Calculated properties

When the (10-14) surface of calcite CaCO3 [R-3c] (ending in O over CaCO, from the bulk band edges) is calculated with r²SCAN, the electron affinity is 0.8 eV.